DFT results

compound & symmetry & system & functional & remark & result \\
\hline
ordered Pt$_3$Al$_{0.5}$In$_{0.5}$ & P4/mmm & P4/mmm ordered phase, 33% dissimilar pairs & DFT (PBEsol) & - & density of states within about 0.4 eV of the Fermi level 0.621 states/eV per atom; energy relative to the Fm-3m order -22.24 meV/atom \\
Ga6NP4As & P3m1 & - & DFT (PBEsol) & without LO-TO splitting & top optical phonon 563 cm⁻¹ \\
BaZn & Pnma & - & AM05 & doubtful: it includes the strain energy of another functional's geometry & energy of formation -0.11 eV per atom \\
ordered Hg$_{0.375}$Zn$_{0.625}$S$_{0.75}$Te$_{0.25}$ & P3m1 & [0001] axis strained uniaxially by +0.5% & DFT (r2SCAN) & - & volume 24.2 Å³ per atom \\
FrRb2Ag3Sb2 & R-3m & - & BEEF-vdW & - & energy of formation -0.37 eV per atom \\
OSb$_2$Ti$_6$ & C2/m & - & DFT (r2SCAN) & - & mean distance from the Sb site to its 8 nearest neighbours 2.779 Å \\
Al$_2$As$_3$In$_4$P$_3$ & P3m1 & - & optB88-vdW & - & calculated smallest direct gap 0.451 eV \\
AuGeRh$_2$ & Fm$\bar{3}$m & - & rSCAN & - & volume 14.9 Å³ per atom \\
Ti2MoCu & Fm-3m & - & hybrid DFT (HSE06) & - & calculated band gap 0.00 eV \\
Al3Mo2Cu & P4/mmm & - & DFT (PBEsol) & - & elastic constant C33 290.7 GPa; elastic constant C44 68.64 GPa; Poisson's ratio (Hill average) 0.332; longitudinal speed of sound in a polycrystal 5.925 km/s; transverse speed of sound in a polycrystal 2.973 km/s; elastic Debye temperature 406.0 K \\
AuRu$_3$Y$_2$ & R$\bar{3}$m & - & DFT (r2SCAN) & - & energy of formation -0.40 eV per atom \\
Ag2Se & P-3m1 & - & WC & - & density of states within about 0.2 eV of the Fermi level 0.274 states/eV per atom; elastic constant C11 124.9 GPa; elastic constant C12 73.97 GPa; elastic constant C13 64.79 GPa; elastic constant C33 69.84 GPa \\